Cs2SnSe3 in C2/m | r2SCAN+rVV10 | bulk elastic modulus: 15 GPa
Cs3SbS3 in P2_13, no. 198 | r2SCAN+rVV10 | bulk elastic modulus: 15 GPa
L12 Al3Nb | r2SCAN | bulk elastic modulus: 134 GPa
double perovskite Sc2MnNiO6 | r2SCAN+U | bulk elastic modulus: 201 GPa
InPtSc in P-62m, no. 189 | r2SCAN | bulk elastic modulus: 122 GPa
HgAg2SiTeS3 in Cm, no. 8 | r2SCAN+rVV10 | bulk elastic modulus: 50 GPa
TlTi3N in Pm-3m, no. 221 | r2SCAN | bulk elastic modulus: 153 GPa
Nb4TaSr2O9 in P4/mmm, no. 123 | r2SCAN | bulk elastic modulus: 199 GPa
Cd4OS3 in Pmn2_1, no. 31 | r2SCAN | bulk elastic modulus: 69 GPa
defect chalcopyrite Ga2CoS4 | r2SCAN+rVV10 | bulk elastic modulus: 53 GPa
Na2InAlTe4 in I-4 | r2SCAN | bulk elastic modulus: 23 GPa
Ag4Hf3 in I4/mmm, no. 139 | r2SCAN | bulk elastic modulus: 130 GPa